Calculated properties

Cs-Pd-Bi compound Cs2PdBi2 [No. 63], (010) face, thickness t = 7.6 Å; HSE12; electron affinity 1.5 eV
strontium zinc oxide [No. 62], (010) face, thickness t = 5.0 Å; r2SCAN+D4; electron affinity 2.6 eV
ordered MoS0.5SeTe0.5 [No. 8], freestanding sheet, 3 ML; HSE06+D3 (remark: doubtful); electron affinity 3.4 eV
rubidium iridium oxide (Rb4IrO4) [No. 87], (100) face, thickness t = 16.3 Å; HISS (remark: not the ground state); electron affinity 0.9 eV
GaIn5As2Sb4 [No. 5], (100) face, thickness t = 6.7 Å; hybrid DFT (HSE06); electron affinity 4.3 eV
InAsF6 [R-3], (11-20) surface, 15.2 Å film; DFT (PBEsol); electron affinity 4.3 eV
Ti2GeO6 [No. 136], (001) face, thickness t = 13.2 Å; hybrid DFT (HSE06); electron affinity 3.8 eV
wurtzite-derived beryllium silicon nitride, (010) face, thickness t = 5.7 Å; hybrid DFT (HSE06); electron affinity 2.0 eV
ordered YSc0.5In0.5N2 [No. 25], (110) face, thickness t = 8.4 Å; DFT (PBEsol); electron affinity 3.2 eV
calcium beryllium nitride (CaBe2N2) [No. 140], (100) face, thickness t = 5.5 Å; TASK; electron affinity 1.3 eV
KLi2AsBr6 [R-3], (10-10) surface, 7.7 Å film; hybrid DFT (HSE06); electron affinity 4.7 eV
rubidium strontium antimonide (RbSrSb) [No. 129], (100) face, thickness t = 8.4 Å; DFT-LDA; electron affinity 3.0 eV